Computed values

Au₄Ag₄Cd [I4/mmm, no. 139] by MACE-MPA-0 (machine-learned potential) => bulk modulus 96 GPa
FeAlGe [I4mm, no. 107] by MS1 => volume 13.0 Å³/atom
NiOF₃ [C2/m, no. 12], [010] axis strained uniaxially by -2.4% by r2SCAN+rVV10 (remark: doubtful) => net moment 0.40 μB/atom
RbAsBr₄ [C2, no. 5] by SevenNet-l3i5 (machine-learned potential) => volume 41.9 Å³/atom
SbSeBr [P3m1], P3m1 order with 38% unlike pairs by r2SCAN+D3(BJ) => energy relative to the P63mc order 3.637 meV/atom
Hf₄GaS₈ [F-43m, no. 216] by MS1 => density of states within about 0.4 eV of the Fermi level 0.393 states/eV per atom
RbLi₂BiCl₆ [R-3, no. 148] by DFT (PBEsol) => lattice constant a 6.562 Å, lattice constant c 23.50 Å, density 2.961 g/cm³, mean distance to the nearest neighbour 2.627 Å
AuCu₃ [I4/mmm, no. 139], [001] axis strained uniaxially by +1.5% by DFT (r2SCAN) => mean transverse strain -0.597 %
MgLaNi2Bi2 [P-3m1] by DFT (r2SCAN) => volume 21.6 Å³/atom
MgAu₅Ag₂ [I4/mmm, no. 139], ε_biax = -1.5% in the (100) plane by DFT (r2SCAN) => volume 17.2 Å³/atom
Kr [Im-3m] by HSE06+D3 => mean electron mass 0.53 m_e; vs measured: Kr (solid, Fm-3m): electron mass 0.5 m_e (from Wannier series of methyl iodide impurity, impurity absorption spectra)
W₃Cr₃C₂N₄ [P3m1, no. 156] by MACE-MPA-0 (machine-learned potential) (remark: without LO-TO splitting) => top optical phonon 612 cm-1